At the transition-state theory on r2SCAN+rVV10 level, the reaction Si-H* + HfCl4 → Si-HfCl3* + HCl (ligand exchange on a hydrogen-ended surface) on H-passivated Si(100)-(2×1), each dimer atom bonded to one H (surface cell area 1.18 nm²) (remark: not checked against measurements; the products lie above the transition state) shows a base-10 logarithm of the rate constant (s⁻¹) at 300 °C, with the adsorbed state as the initial state of -1.4 and a base-10 logarithm of the rate constant (s⁻¹) at 400 °C, with the adsorbed state as the initial state of 0.8.
According to transition-state theory on r2SCAN+rVV10, the reaction GeH4(g) → GeH3* + H* (dissociative adsorption; GeH3 goes to the Ga atom and H to the Si atom) at the two atoms of one dimer (bare Si and bare Ga) on clean (001) surface of silicon with 2×1 periodicity (surface cell area 2.36 nm²) (remark: this method missed its lab check on barriers) has a base-10 logarithm of the rate constant (s⁻¹) at 800 °C, with the adsorbed state as the initial state of 10.7 and a base-10 logarithm of the rate constant (s⁻¹) at 1000 °C, with the adsorbed state as the initial state of 11.1.
According to transition-state theory on HSE06-D3(BJ)//r2SCAN+rVV10 with a CCSD(T) cluster correction, the etch step (*O)2Si(CH3)2 + HF(g) + NH3(g) → (*O)2SiF(CH3) + CH4(g) + NH3(g) (HF replacing CH3, with NH3 as the proton's relay) on a-SiO2 surface at a coverage of 4.1 Si-CH3 nm⁻² (at the silicon atom that originally has 1.64 and 1.65 Å Si-O bonds and 1.84 and 1.85 Å Si-C bonds, losing the 1.84 Å bond, 1.45 nm² per cell) (remark: r2SCAN+rVV10 missed its lab check on barriers; a higher saddle may lie on the way; may include the release of crowding strain; one patch of a glass that a learned potential made; one site of one small amorphous model) has a log10 of the forward rate constant (s⁻¹) at 25 °C, starting from the adsorbed reactant of -15.7, a log10 of the forward rate constant (s⁻¹) at 250 °C, starting from the adsorbed reactant of -4.3 and a log10 of the forward rate constant (s⁻¹) at 600 °C, starting from the adsorbed reactant of 1.8.
At the transition-state theory on RPBE//r2SCAN+rVV10 level, the etch step HF(g) → F (on 1 Al) + H (on 1 O) (HF splitting its H-F bond, starting over Al and O) on a-Al2O3 with a surface fluorine concentration of 7.2 at./nm² (1.11 nm² supercell) (remark: not checked against measurements; one patch of a glass that a learned potential made; the surface is metastable, as it has a lower form) shows a log10 of the forward rate constant (s⁻¹) at 25 °C, starting from the adsorbed reactant of 5.2, a log10 of the forward rate constant (s⁻¹) at 250 °C, starting from the adsorbed reactant of 8.6 and a log10 of the forward rate constant (s⁻¹) at 600 °C, starting from the adsorbed reactant of 10.4.
At the transition-state theory on HSE06-D3(BJ)//r2SCAN+rVV10 level, the reaction Ge-H* + MoO2Cl2 → Ge-MoO2Cl* + HCl (ligand exchange on a hydrogen-ended surface) on H-terminated Ge(111) with one H per top-layer Ge atom (surface cell area 1.25 nm²) (remark: not checked against measurements) shows a base-10 logarithm of the rate constant (s⁻¹) at 300 °C, with the adsorbed state as the initial state of 3.1 and a base-10 logarithm of the rate constant (s⁻¹) at 400 °C, with the adsorbed state as the initial state of 4.5.
According to transition-state theory on HSE06-D3(BJ)//r2SCAN+rVV10, the reaction O-Hf(NEtMe)3* + H2O → O-Hf(NEtMe)2(OH)* + HNEtMe (co-reactant's ligand exchange; following O-H* + Hf(NEtMe)4 → O-Hf(NEtMe)3* + HNEtMe; the grafted Hf is bonded to one O and one OH of the surface) on amorphous Ta2O5 with an areal OH density of 4.7 groups/nm² (surface cell area 1.27 nm²) (remark: r2SCAN+rVV10 missed its lab check on barriers; a barrierless path may exist; a higher saddle may lie on the way; one patch of a glass that a learned potential made) has a base-10 logarithm of the rate constant (s⁻¹) at 300 °C, with the adsorbed state as the initial state of 5.7 and a base-10 logarithm of the rate constant (s⁻¹) at 400 °C, with the adsorbed state as the initial state of 6.7.
At the transition-state theory on rev-vdW-DF2//r2SCAN+rVV10 level, the reaction AsH3(g) → AsH2* + H* (dissociative adsorption) at the two atoms of one dimer (bare Ge and bare Ge) on clean Si0.5Ge0.5(001)-2×1, strained to the lattice of Si (−2.0%) (2.36 nm² cell) (remark: r2SCAN+rVV10 missed its lab check on barriers; one random arrangement of the alloy) shows a base-10 logarithm of the rate constant (s⁻¹) at 800 °C, with the adsorbed state as the initial state of 9.0 and a base-10 logarithm of the rate constant (s⁻¹) at 1000 °C, with the adsorbed state as the initial state of 9.6.
According to transition-state theory on rev-vdW-DF2//r2SCAN+rVV10, the etch step *TaOF2 + *F → TaOF3(g) (the Ta is an adatom, and takes F from the terrace) on Ta(110) + 0.8 F nm⁻² (terrace) (surface unit cell of 1.23 nm²) (remark: not checked against measurements; a higher saddle may lie on the way; its electronic state is in doubt; the products lie above the transition state) has a log10 of the rate constant for crossing the barrier (in s⁻¹) at 25 °C of 2.1, a log10 of the rate constant for crossing the barrier (in s⁻¹) at 250 °C of 6.5 and a log10 of the rate constant for crossing the barrier (in s⁻¹) at 600 °C of 8.9.
According to transition-state theory on HSE06-D3(BJ)//r2SCAN+rVV10 with a ωB97M-V cluster correction, the etch step (*N)2(*NH)GeF + HF(g) + H2O(g) → (*N)2GeF2···*NH2 + H2O(g) (HF adding across the Ge-N back bond (to *NH), with H2O as the proton's relay; Ge in place of the reacting Si atom) on β-Si3N4(0001) with 6.0 × 10¹⁴ NH2/cm² and 6.0 × 10¹⁴ NH/cm² (1.50 nm² supercell) (remark: r2SCAN+rVV10 missed its lab check on barriers) has a log10 of the forward rate constant (s⁻¹) at 25 °C, starting from the adsorbed reactant of -7.8, a log10 of the forward rate constant (s⁻¹) at 250 °C, starting from the adsorbed reactant of 0.6 and a log10 of the forward rate constant (s⁻¹) at 600 °C, starting from the adsorbed reactant of 5.1.
According to transition-state theory on rev-vdW-DF2//r2SCAN+rVV10, the reaction H* + H* → H2(g) (recombinative desorption) at neighbouring atoms of two dimers in one row (Si-H and Si-H) on otherwise adsorbate-free Si(001) 2×1 surface with one As atom in the subsurface directly under the adsorption site (surface cell area 2.36 nm²) (remark: r2SCAN+rVV10 missed its lab check on barriers; a bare dimer is flat rather than buckled in some state; its electronic state is in doubt; the path was followed in a higher electronic state) has a log10 of the rate constant in s⁻¹ at 400 °C of -3.0, a log10 of the rate constant in s⁻¹ at 600 °C of 0.9, a log10 of the rate constant in s⁻¹ at 800 °C of 3.4 and a log10 of the rate constant in s⁻¹ at 1000 °C of 5.1.
According to transition-state theory on RPBE//r2SCAN+rVV10, the reaction PH2* → PH* + H* (decomposition of an adsorbed fragment; the group's H moves to a surface As atom that is three or more bonds from its site, and its P atom bonds to a surface Ga atom that is two bonds from its site) at two bonded surface atoms (Ga-PH2 and As-H) on otherwise clean GaAs(110) (1.35 nm² cell) (remark: r2SCAN+rVV10 missed its lab check on barriers) has a log10 of the rate constant in s⁻¹ at 400 °C of -1.2, a log10 of the rate constant in s⁻¹ at 550 °C of 1.1 and a log10 of the rate constant in s⁻¹ at 700 °C of 2.8.
At the transition-state theory on RPBE//r2SCAN+rVV10 level, the etch step *MoO2 + *O → MoO3(g) (the Mo is an adatom, and takes O from the terrace) on Mo(110) + 8.0 O nm⁻² (terrace) (surface unit cell of 1.12 nm²) (remark: not checked against measurements; a higher saddle may lie on the way; the products lie above the transition state; the saddle may be that of another motion) shows a log10 of the rate constant for crossing the barrier (in s⁻¹) at 25 °C of 1.1, a log10 of the rate constant for crossing the barrier (in s⁻¹) at 250 °C of 6.1 and a log10 of the rate constant for crossing the barrier (in s⁻¹) at 600 °C of 8.7.
According to transition-state theory on RPBE//r2SCAN+rVV10, the etch step *IrF3 + *F → IrF4(g) (the Ir is an adatom, and takes F from the terrace) on Ir(111) with 1.0 F per nm² on its terrace (1.02 nm² cell) (remark: not checked against measurements; a higher saddle may lie on the way; a structure isn't fully relaxed; the products lie above the transition state) has a log10 of the rate constant for crossing the barrier (in s⁻¹) at 25 °C of -1.7, a log10 of the rate constant for crossing the barrier (in s⁻¹) at 250 °C of 4.4 and a log10 of the rate constant for crossing the barrier (in s⁻¹) at 600 °C of 7.6.
According to transition-state theory on rev-vdW-DF2//r2SCAN+rVV10, the reaction H* + H* → H2(g) (recombinative desorption) at neighbouring atoms of two dimers in one row (Si-H and Si-H) on H-covered Si(001)-2×1, with one Sb atom in the nearest like top site that isn't bonded to the site (no H on Sb, 2.36 nm² cell) (remark: r2SCAN+rVV10 missed its lab check on barriers) has a log10 of the rate constant in s⁻¹ at 400 °C of -1.3, a log10 of the rate constant in s⁻¹ at 600 °C of 2.3, a log10 of the rate constant in s⁻¹ at 800 °C of 4.5 and a log10 of the rate constant in s⁻¹ at 1000 °C of 6.1.
At the transition-state theory on HSE06-D3(BJ)//r2SCAN+rVV10 level, the reaction Sn (second layer) + Si (top layer) → Sn (top layer) + Si (second layer) (direct exchange between the top two layers; the two bonded atoms swap places directly, with no adatom or vacancy to help) on Cl/Si(001)-(2×1) with ε∥ = +1.5% (surface cell area 2.44 nm²) (remark: not checked against measurements) shows a log10 of the rate constant in s⁻¹ at 400 °C of -12.5, a log10 of the rate constant in s⁻¹ at 600 °C of -6.6, a log10 of the rate constant in s⁻¹ at 800 °C of -2.8 and a log10 of the rate constant in s⁻¹ at 1000 °C of -0.2.
At the transition-state theory on r2SCAN+rVV10 level, the reaction C2H5* → H* + C2H4(g) (β-hydride elimination; the group's β H atom goes to the Si atom that bore the alkyl) at two bonded surface atoms (Si-C2H5 and C-H) on 4H-SiC(11-20) that is otherwise covered with H (surface cell area 1.07 nm²) (remark: not checked against measurements) shows a log10 of the rate constant in s⁻¹ at 1100 °C of -2.7, a log10 of the rate constant in s⁻¹ at 1350 °C of -0.1 and a log10 of the rate constant in s⁻¹ at 1600 °C of 1.8.